crystal  space group  theory  result
Al1 Be4 Nb1  #65  r2SCAN meta-GGA  net magnetization 0.00 μB per atom
Au1 Cs1 Se3 Zn2  #17  r2SCAN meta-GGA  formation energy -0.80 eV atom⁻¹
Li4 S4 Si1  #121  r2SCANh  calculated band gap Eg 4.88 eV
Cs1 P2 Pd2  #63  r2SCAN meta-GGA  net magnetization 0.00 μB per atom